r2SCAN meta-GGA gives Ni substituting for Sc at the Σ3 (112)[1-10] symmetric tilt grain boundary in L12 Al3Sc (substituting for Sc 0.4 Å from the boundary plane, one solute atom per 1.64 nm²) (remark: not checked against measurements; the solute relaxes over 1 Å off that site) a solute segregation energy, referenced to a substitutional site in bulk Al₃Sc (negative values favour segregation) of -0.92 eV.

r2SCAN meta-GGA predicts that Cl interstitial in amorphous In-Ga-Zn-O (In:Ga:Zn = 1:4:1) (averaged over sites) (remark: a learned potential made the glass; not checked against measurements; a lower hop is often missed; one hop doesn't show how mobile it is) has a minimum Cl jump barrier, charge state -1 of 1.42 eV.

RPBE predicts that F diffusion along the Σ13 (31-40)[0001] symmetric tilt grain boundary in hcp Ru (remark: the same calculation in r2SCAN missed its lab check) has a ΔE_seg (reference: most stable solute site in bulk Ru, negative = segregation favored) of -1.74 eV.

GGA-PBEsol gives randomly placed Al vacancies in Ni3Al (Pm-3m) (5.8 per 100 lattice sites, or 23% of the Al sites, begun with parallel moments) an atomic RMSD from ideal lattice sites of 0.06 Å and a greatest principal strain in any simulation cell with respect to the perfect crystal of equal volume, uncertain by ≤2 points of 1.1 %.

r2SCAN with HSE06 band edges gives interstitial P in ScAl7N8 (Cm) (an ordered alloy) (remark: a lower state may be missing) a zero-phonon line for electron capture in charge state +1 of 3.00 eV, a Franck–Condon shift for electron capture at charge +1 of 0.69 eV, an average phonon energy for electron capture in charge state +1 of 88 meV, a lower bound on the electron–phonon coupling strength (Huang–Rhys S) for electron capture at defect charge +1 of 7.9, a classical barrier for electron capture by multiphonon emission at a center of charge +1 of 1.92 eV and an emission linewidth at 300 K for electron capture by the +1 charge state of 0.60 eV.

HSE06 ΔSCF gives an As atom (bonded to 1 Si at 2.41 Å, 1 Ga at 2.61 Å and 2 In at 2.67 to 2.73 Å; bonded to the added Si; 1.9 Å into the In0.5Ga0.5As from the interface) at a Ga dangling bond (backed by two As and one O) with Si in place of the Ga (charge +2; 0.9 Å into the In0.5Ga0.5As from the interface) in a stack of Al2O3 on cation-terminated In0.5Ga0.5As(001) (remark: atoms' shifts narrowly missed their lab check; one small model of the interface; the alloy is an ordered stand-in; includes a wider rearrangement of the stack; the defect has rebonded away from its first site) an EB(As 3d) − ⟨EB⟩(As 3d inside defect-free In₀.₅Ga₀.₅As) of 1.21 eV.

HSE06 ΔSCF on r2SCAN geometries gives a metal with a share of the trapped electrons at interstitial H (charge -1; with two electrons trapped on metals) in amorphous In-Ga-Zn oxide (In:Ga:Zn = 1:2:1) (remark: not checked against measurements; a learned potential made the glass; without the cell's charged background, about 0.2 eV higher per unit of positive charge; some sites may ionize in a larger cell; most sites include a lasting rearrangement of the glass; most sites are probably less stable than at charge +1) an average In 3d binding energy shift of the 9 In atoms coordinated by 3 O, with respect to the In average in the defect-free film of -0.38 eV, an average In 3d binding energy shift of the 13 In atoms coordinated by 4 O, with respect to the In average in the defect-free film of -0.51 eV and an average In 3d binding energy shift of the 4 In atoms coordinated by 5 O, with respect to the In average in the defect-free film of -0.48 eV.

HSE06 hybrid DFT predicts that the complex formed by N replacing O and F replacing O in baddeleyite (zirconium oxide) (charge +1, spin 1/2, on the O site with 3 Zr at a mean 2.09 Å and the O site with 3 Zr at a mean 2.09 Å, about C1 symmetry, nucleus: Zr with 6 O at 2.06 to 2.30 Å and 1 N at 2.15 Å, 2.15 Å from the atom with the most spin) (remark: this charge is never the stable one; the isotropic part lacks core polarization) has an anisotropic component (A∥ − A_iso)/2 of the ⁹¹Zr hyperfine tensor of -1.80 MHz.

r2SCAN+rVV10 predicts that BF₃ adsorbed on the clean Ti(0001) surface (non-dissociative adsorption, θ = 0.84 nm⁻²) (remark: the slab's magnetism is unchecked; the slab's magnetism is probably much exaggerated; at best metastable, as a reacted form is lower in r2SCAN+rVV10) has a ΔWF on adsorption of 0.21 eV and a magnitude of the net Hirshfeld spin moment on the adsorbate of 0.21 Bohr magnetons.

r2SCAN+rVV10 with HSE06 band edges gives Sb replacing Cd in cubic magnesium cadmium telluride Mg₃CdTe₄ (P-43m, no. 215) (atomically ordered alloy) a no-phonon line energy for hole trapping by the defect in charge state 0 of 1.69 eV, a Franck-Condon shift dFC for capture of a hole by a center of charge 0 of 0.78 eV, a mean phonon energy ħω for hole capture at q = 0 of 13 meV, a lower bound on the HR factor for hole capture at charge 0 of 59.4, a classical NMP hole-capture barrier (initial charge state 0) of 0.26 eV and an emission linewidth at 300 K for hole capture by the 0 charge state of 0.48 eV.

harmonic transition-state theory on r2SCAN+rVV10//rev-vdW-DF2 predicts that the reaction MoCp(CO)2(NO)* → Mo(cyclo[CCHCHCHCH])(CO)2(NO)* + H* on Mo(110) precovered with 11.4 O per nm² (supercell area of 1.75 nm²) (remark: the same calculation in rev-vdW-DF2 missed its lab check on clean surfaces' barriers; the layer has a lower arrangement that the search missed; the layer rearranges into a higher form than its reference, and a lower one may exist; may be too fast, as any rise to the separated fragments isn't counted) has a log10(sr) at 300 °C, with sr the reactive sticking coefficient without blocking by the layer of 0.0.

r2SCAN ΔSCF on r2SCAN+rVV10 geometries gives a surface In atom (bonded to 5 O, and to Cl of the adsorbate; 0.9 Å below the adsorbate-free surface's top heavy atom; one of 2 alike) beside reacted HCl (split into Cl (on In) and H (on O)) on clean In₂O₃(111) (bixbyite, space group Ia-3) (adsorption density 0.56 nm⁻²) (remark: its lab check passed, but had no case like this; its calibration, in a metal, may not carry over; other products may be lower) an In 3d5/2 BE (vs. E_vac of the adsorbate-free surface, one-point calibration to experiment) of 449.60 eV.

r2SCAN on HSE06 geometries gives the complex formed by Sc replacing Mg and Al replacing Mg in magnesium monoxide (charge +1, spin 1/2, about C2v symmetry, nucleus: O with 5 Mg at 2.03 to 2.12 Å and 1 Sc at 2.20 Å, 2.2 Å from the atom with the most spin, mean of 2 alike) an electric quadrupole interaction constant eQV_zz/h of O-17 of -0.52 MHz and a Voronoi spin population of the atom of 0.039 electrons.

DLPNO-CCSD(T)/CBS//B3LYP-D4 plus ωB97M-V/SMD solvation gives the aqueous oxidation of the Ge-Si bond of GeH2(OH)-SiH3 (a cluster model of SiGe) by ClO⁻ (3 further explicit waters, etchant at 1 mol/L, multistep oxidation) (remark: this method missed its lab check; only the oxidant's O transfer was searched, and its Cl transfer may be much faster; ωB97M-V's barriers for Ge and SiGe are far above those from measured etch rates) a Gibbs free energy barrier at 25 °C (largest rise from the reactants or any preceding minimum) of 51.9 kJ/mol and a log10 k (Eyring, per bond, k in s⁻¹, 25 °C, 1 M etchant) of 3.7.

ωB97X-D3(BJ) predicts that the first-order saddle point along the gas-phase oxidative-addition pathway from IrH(PF₃)₃ + SiH₂Cl₂ to IrH(SiH₂Cl)Cl(PF₃)₃ (singlet pathway) has a magnitude of the imaginary wavenumber of 136 cm-1 and a net charge of the first reactant fragment from Hirshfeld population analysis of 0.14 e.

ωB97M-V/SMD//B3LYP-D4 predicts that wet-chemical oxidation of the Ge–Ge bond in the germanium model GeH(GeH₃)₂-GeH₃ with aqueous H₂SO₅ as the oxidant (3 extra explicit H2O, preassociated etchant at 1 mol/L, concerted oxidation) (remark: this method missed its lab check; B3LYP-D4 and ωB97M-V disagree, so the saddle may be misplaced; probably too high, as this functional overestimates saddles with a long O-O bond; ωB97M-V's barriers for Ge and SiGe are far above those from measured etch rates) has a gas-phase electronic energy component of the Gibbs free energy of activation at 25 °C of 76.9 kJ/mol, an implicit solvation contribution to the free energy barrier at 25 °C of 16.5 kJ/mol, a ZPE contribution to ΔG‡ at 25 °C of -2.4 kJ/mol, a thermal correction to ΔH‡ at 25 °C (ZPE not included) of 3.9 kJ/mol and a −TΔS‡ at 25 °C of 48.6 kJ/mol.

HSE06 ΔSCF gives an O atom (bonded to 1 Si at 1.64 Å and 1 Hf at 2.02 Å with an angle of 140°; 4.0 Å from the defect's centre; 0.8 Å into the amorphous HfO2 from the interface) at a Si dangling bond (backed by three Si) with N in place of the Si (charge 0; 1.2 Å into the Si from the interface) in a stack of HfO2 on Si(001) (remark: atoms' shifts narrowly missed their lab check; one small model of the interface) a defect-induced shift in the O 1s binding energy of the same atom of -0.49 eV.

r2SCAN+rVV10 predicts that one CH4 molecule in As₂Se₃ (amorphous) (energetically preferred site in one glass model, centered 2.72 Å from the nearest atom of the unperturbed network, closest approach H–Se at 3.02 Å, guest at rest) (remark: a learned potential made the glass) has a net Bader charge on the molecule of -0.04 e, a longest intramolecular bond length of 1.094 Å, a maximum host-atom displacement of 2.82 Å, an E_strain (glass) of 0.08 eV and a host distortion energy retained after the gas is removed of 0.07 eV.

HSE06//r2SCAN+rVV10 predicts that the reaction H(surface) + HI(g) → I(surface) + H2(g) on Si(110):H, one H on each top Si atom, after substituting I for 2.4 H per nm² (1.25 nm² supercell) (remark: r2SCAN+rVV10 missed its lab check on metals) has an average reaction energy from zero to this coverage of -0.62 eV and a mean ΔE_rxn from 0.8 nm⁻² up to this coverage of -0.61 eV.

r2SCAN with a full core hole predicts that the mean spectrum of 8 random O atoms in amorphous In-Ga-Zn oxide (In:Ga:Zn = 3:2:1) (defect-free, quenched sample 5, 1 eV broadening, energy scale calibrated to ZnO's measured peak) (remark: such values missed their lab check; a learned potential made the glass) has an E_onset (O K-edge, σ = 0.25 Mb) of 531.93 eV, a centre of gravity of the oxygen K-edge X-ray absorption spectrum over 528–548 eV of 538.38 eV and a photon energy hν of the single maximum in the O K-edge photoabsorption cross-section of 534.1 eV.

RPBE//rev-vdW-DF2 gives the reaction AlH3(N(CH3)3)* → AlH3* + N(CH3)3* on Al-terminated RuAl(100) precovered with 2.5 acac per nm² (1.61 nm² cell, acac: acetylacetonate) (remark: the barrier may be too high, as the path starts above the reactants' lowest state; the clean surface's cell may differ in width) a difference in gas-referenced transition-state energy between the covered and clean surfaces (covered − clean) of 1.50 eV.

r2SCAN meta-GGA predicts that SiC (polytype 4H, P63mc) with 7.6×10²⁰ cm⁻³ of Pb impurities at 1.56% occupancy of the C sublattice (periodically repeated neutral dopants, h site coordinated by 4 Si, r2SCAN lattice constants of the pristine host, site symmetry 3m, no SOC) (remark: not checked against measurements; another form is close in energy, and other methods may prefer it) has a theoretical center of gravity of the in-gap impurity band relative to the valence-band maximum of 0.94 eV, a theoretical low-energy edge of the impurity band in the forbidden gap, measured from the VB top of 0.73 eV, a theoretical high-energy edge of the impurity band in the forbidden gap, measured from the top of the valence band of 1.27 eV, an in-gap impurity band filling of 100 %, a degree of localisation on Pb of the impurity band in the gap of 31 % and a projection of the in-gap impurity band onto the atoms adjacent to Pb of 21 %.

HSE06 hybrid DFT predicts that the complex formed by Nb replacing Hf and Ba replacing Hf in monoclinic hafnium dioxide (charge -2, spin 1/2, about C1 symmetry, nucleus: Nb with 7 O at 1.92 to 2.38 Å, part of the defect and with the most spin) has a Voronoi spin population of the atom of 0.755 electrons, a s-projected spin magnetization within the atom's PAW sphere of 0.005 electrons, a site-projected net spin of p character (PAW sphere) of 0.006 electrons and a d contribution to the site's PAW-sphere spin magnetisation of 0.735 electrons.

HSE06 hybrid DFT gives the complex formed by a Zr vacancy and P replacing Si in tetragonal zirconium(IV) silicate (I4₁/amd, no. 141) (ground-state configuration in each charge state) (remark: not checked against measurements) a charge-state transition level (-1/-3) referenced to the VBM of 1.82 eV, a shift per unit pressure of the (-1/-3) defect level measured from the valence band edge, ET − EV of 15 meV/GPa and a shift per unit pressure of the (-1/-3) trap depth measured from the conduction band edge, EC − ET of 12 meV/GPa.

ωB97M-V/SMD//B3LYP-D4 predicts that silicon nitride Si-N scission by HF₂⁻ with NH₄⁺ (aqueous, cluster model Si(NHSiH₃)₂(NH₂)-NH₂) (3 extra explicit H2O, [preassociated etchant] = 1 M, associative mechanism) (remark: this method missed its lab check; the change with temperature is unreliable; ωB97M-V's Si-N barriers are far below those from measured etch rates) has a Gibbs free energy barrier at 80 °C (largest rise from the reactants or any preceding minimum, including off-path minima) of 33.5 kJ/mol and a per-bond log10 TST rate (rate in s⁻¹) for 1 M preassociated etchant at T = 80 °C of 7.9.

binary-encounter-Bethe (BEB) theory on G0W0 levels//ωB97X-D3(BJ) gives gaseous SF4Br (name: bromotetrafluorosulfur) (remark: not checked against measurements; a species has a lower, rearranged form) a total electron impact ionisation cross-section at 100 eV of 11.1 Å², a total electron impact ionisation cross-section at 200 eV of 9.67 Å², a total electron impact ionisation cross-section at 500 eV of 6.15 Å² and a total electron impact ionisation cross-section at 1000 eV of 3.86 Å².

r2SCAN ΔSCF on HSE06 geometries gives a Si atom (bonded to 2 Si at 2.41 to 2.47 Å and 1 Ge at 2.58 Å; 1.7 Å from the defect's centre; 0.5 Å into the Si from the interface) at a Si vacancy (charge -2; 0.7 Å into the Si0.5Ge0.5 from the interface) in a stack of heteroepitaxial Si₀.₅Ge₀.₅ on Si(001) constrained to the substrate's in-plane lattice constant (remark: atoms' shifts narrowly missed their lab check; one small model of the interface; the frozen core made Si's shifts 12% too large in test molecules; includes this model's interface dipole) an EB(Si 2p) − ⟨EB⟩(Si 2p inside defect-free Si₀.₅Ge₀.₅) of -0.18 eV.

harmonic transition-state theory on rev-vdW-DF2 predicts that the elementary step SiHF₂* → SiHF* + F* at the Co/Si-terminated (110) surface of CoSi₂ (remark: this method missed its lab check on barriers) has a log10 of the rate constant of the forward reaction in s⁻¹ at 200 °C of 6.3, a log10 of the rate constant of the forward reaction in s⁻¹ at 300 °C of 7.5, a log10 of the rate constant of the forward reaction in s⁻¹ at 400 °C of 8.3 and a 300 °C reverse rate constant per site at unit coverages, log10(k/s⁻¹) of 10.0.

r2SCAN+rVV10 predicts that an unsupported 6-cation-layer Hf₀.₅Zr₀.₅O₂ (001) slab cleaved from the antipolar Pbca phase (indexed on a 10.0 × 5.2 × 5.1 Å cell, Hf and Zr in alternate planes, bare, doped with 1 La for Hf and 1 interstitial H per 53 Å² cell, dopants in the second cation layer) (remark: not checked against measurements) has a layer-resolved mean bond-vector change on doping, cation layer 1 from the dopant side of 0.65 Å, a layer-resolved mean bond-vector change on doping, cation layer 2 from the dopant side of 0.50 Å, a layer-resolved mean bond-vector change on doping, cation layer 3 from the dopant side of 0.10 Å, a layer-resolved mean bond-vector change on doping, cation layer 4 from the dopant side of 0.03 Å, a layer-resolved mean bond-vector change on doping, cation layer 5 from the dopant side of 0.02 Å and a layer-resolved mean bond-vector change on doping, cation layer 6 from the dopant side of 0.01 Å.

HSE06 on r2SCAN geometries predicts that an In atom (bonded to 5 O; 2.85 Å from the defect) at interstitial H (charge -1; as a hydroxyl; nearest metals Zn at 2.5 Å, Zn at 2.6 Å, Zn at 2.7 Å, Zn at 2.7 Å and Zn at 2.8 Å) in amorphous In-Zn mixed oxide with a molar In-to-Zn ratio of 1:3 (remark: such values missed their lab check, which had only other elements; a learned potential made the glass; it may ionize in a larger cell; metals trap two of the electrons, and in HSE06 such forms are almost never as stable as charge +1; includes a lasting rearrangement of the glass) has a ¹¹⁵In NQCC (C_Q) of 160 MHz.

HSE06 on r2SCAN geometries predicts that an O atom (bonded to 3 In and 1 Ga; 3.73 Å from the defect) at an O vacancy (charge 0; the missing O was bonded to 2 In, 1 Ga and 1 Zn; nearest metals Ga at 1.4 Å, In at 2.0 Å, In at 2.2 Å, Zn at 2.6 Å and Ga at 3.2 Å) in amorphous In-Ga-Zn-O (In:Ga:Zn = 3:1:1) (remark: such values missed their lab check; a learned potential made the glass; it may ionize in a larger cell) has a ¹⁷O quadrupole coupling constant (C_Q) of -1.94 MHz.

r2SCAN meta-GGA gives the complex formed by Ga replacing Si and B replacing C in 4H-carborundum (4H polytype, 0 charge state, at the C site with 4 Si neighbors at 1.89 Å and the Si site with 4 C neighbors at 1.89–1.90 Å) a mean QTAIM charge q(Si) of 3 atoms 2.4 Å from the centre of the defect of 2.63 e, a mean QTAIM charge q(C) of 3 atoms 2.5 Å from the centre of the defect of -2.47 e, a mean QTAIM charge q(Si) of 2 atoms 3.3 Å from the centre of the defect of 2.79 e, a mean QTAIM charge q(Si) of 2 atoms 3.7 Å from the centre of the defect of 2.78 e, a mean QTAIM charge q(C) of 3 atoms 3.9 Å from the centre of the defect of -2.70 e and a mean QTAIM charge q(Si) of 2 atoms 3.9 Å from the centre of the defect of 2.75 e.